Q: What does ωB97X-D3(BJ) give for the gas-phase ligand exchange TaBr5 + Al(C2H5)3 → Ta(C2H5)Br4 + Al(C2H5)2Br?
A: The distance between the newly bonded Ta and C atoms in the first product is 2.14 Å, the Mayer bond order (MBO) of the newly formed Ta–C bond in the first product is 1.08, the Hirshfeld charge of Ta in the first product is 0.53 e, the d(Al–Br) of the new bond in the second product is 2.27 Å, the MBO of the newly formed Al–Br bond in product 2 is 1.12 and the Hirshfeld partial charge q(Al) in the second product is 0.54 e.

Q: What does ωB97X-D3(BJ) give for gaseous Ta(vinyl)F4⁻ (doublet, anion of: tetrafluoro(vinyl)tantalum)?
A: The distance between the central Ta atom and a coordinating C atom is 2.043 Å, the minimum Ta–F distance between central atom and ligand is 1.911 Å, the maximum centre-to-ligand Ta–F distance is 1.975 Å, the min ∠C-Ta-F is 102 degrees, the maximum C-Ta-F angle is 105 degrees and the minimum bond angle θ(F–Ta–F) is 86 degrees.

Task: estimate the ωB97X-D3(BJ) result for gaseous Ta(tBu)F4⁻ (doublet, anion of: (tert-butyl)tetrafluorotantalum).
Answer: distance between the central Ta atom and a coordinating C atom 2.202 Å, distance between the central Ta atom and a coordinating F atom 1.948 Å, min ∠C-Ta-F 86 degrees, maximum C-Ta-F angle 113 degrees, minimum bond angle θ(F–Ta–F) 84 degrees and largest ∠F–Ta–F 161 degrees

Task: estimate the ωB97X-D3(BJ) result for gaseous TaMe3⁻ (doublet, anion of: trimethyltantalum) (remark: a ground state's spin is unsure).
Answer: distance between the central Ta atom and a coordinating C atom 2.194 Å, minimum bond angle θ(C–Ta–C) 99 degrees and largest ∠C–Ta–C 131 degrees

Task: estimate the ωB97X-D3(BJ) result for the TaH(CH3)2Cl2···AlH2(CH3) product complex formed by gas-phase ligand exchange between Ta(CH3)3Cl2 and AlH3 (in the singlet electronic state).
Answer: distance between the Ta and C atoms whose bond is broken in the reaction 4.20 Å, Mayer bond order of the reaction's scissile Ta–C bond 0.00, distance between the Al and H atoms whose bond is broken in the reaction 2.33 Å, Mayer bond order of the reaction's scissile Al–H bond 0.10, r(Ta–H) for the bond made in the reaction 1.76 Å and Ta-H Mayer bond order (bond formed by the reaction) 0.87

Task: estimate the ωB97X-D3(BJ) result for the exchange reaction Ta(CH3)3Cl2(g) + SiH2Cl2(g) → Ta(CH3)2Cl3(g) + SiH2ClCH3(g).
Answer: Ta–C bond distance (reacting bond, first reactant) 2.14 Å, Mayer bond order (MBO) of the reactive Ta–C bond in the first reactant 1.10, Hirshfeld charge q_Ta in reactant 1 0.68 e, Si–Cl bond length (reacting bond, second reactant) 2.04 Å, MBO(Si–Cl) for the reacting bond in the second reactant 1.18 and Hirshfeld charge at the Si center of the second reactant 0.35 e

Task: estimate the ωB97X-D3(BJ) result for gaseous Ta(CF3)Cl4⁻ (doublet, anion of: tetrachloro(trifluoromethyl)tantalum).
Answer: d(Ta–C) 2.290 Å, minimum Ta–Cl distance between central atom and ligand 2.317 Å, maximum centre-to-ligand Ta–Cl distance 2.422 Å, min ∠C-Ta-Cl 84 degrees, maximum C-Ta-Cl angle 174 degrees and minimum bond angle θ(Cl–Ta–Cl) 91 degrees

Task: estimate the PBE0-D3(BJ) result for gaseous Ta(vinyl)F4.
Answer: d(Ta-C), centre to ligand 2.114 Å, minimum Ta-F distance from the central atom to a ligand 1.850 Å, max. Ta-F bond length (central atom to ligand) 1.877 Å, IAO charge on the central Ta 2.08 e and q(Ta) of the central atom from Bader analysis 3.03 e

Q: What does ωB97X-D3(BJ) give for gaseous Ta(vinyl)Cl4 (name: tetrachloro(vinyl)tantalum)?
A: The distance between the central Ta atom and a coordinating C atom is 2.120 Å, the minimum Ta–Cl distance between central atom and ligand is 2.280 Å, the maximum centre-to-ligand Ta–Cl distance is 2.314 Å, the min ∠C-Ta-Cl is 85 degrees, the maximum C-Ta-Cl angle is 118 degrees and the minimum bond angle θ(Cl–Ta–Cl) is 91 degrees.

Task: estimate the PBE0-D3(BJ) result for gaseous TaEtF4.
Answer: d(Ta-C), centre to ligand 2.123 Å, minimum Ta-F distance from the central atom to a ligand 1.852 Å, max. Ta-F bond length (central atom to ligand) 1.878 Å, IAO charge on the central Ta 2.08 e and q(Ta) of the central atom from Bader analysis 3.01 e

Task: estimate the ωB97X-D3(BJ) result for gaseous Ta(CF3)Cl4⁺ (doublet, cation of: tetrachloro(trifluoromethyl)tantalum).
Answer: d(Ta–C) 2.935 Å, distance between the central Ta atom and a coordinating Cl atom 2.214 Å, min ∠C-Ta-Cl 76 degrees, maximum C-Ta-Cl angle 180 degrees, minimum bond angle θ(Cl–Ta–Cl) 104 degrees and largest ∠Cl–Ta–Cl 114 degrees

Task: estimate the ωB97X-D3(BJ) result for gaseous TaMeCl3 (name: trichloro(methyl)tantalum).
Answer: d(Ta–C) 2.124 Å, distance between the central Ta atom and a coordinating Cl atom 2.284 Å, min ∠C-Ta-Cl 99 degrees, maximum C-Ta-Cl angle 116 degrees, minimum bond angle θ(Cl–Ta–Cl) 107 degrees and largest ∠Cl–Ta–Cl 128 degrees

Task: estimate the ωB97X-D3(BJ) result for an intermediate in the gas-phase ligand-exchange reaction Ta(CH3)3Cl2 + AlH3 → TaH(CH3)2Cl2 + AlH2(CH3) (total spin 0, having both the existing and the new bonds).
Answer: distance between the Ta and C atoms whose bond is broken in the reaction 2.39 Å, Mayer bond order of the reaction's scissile Ta–C bond 0.62, distance between the Al and H atoms whose bond is broken in the reaction 1.68 Å, Mayer bond order of the reaction's scissile Al–H bond 0.40, r(Ta–H) for the bond made in the reaction 1.90 Å and Ta-H Mayer bond order (bond formed by the reaction) 0.50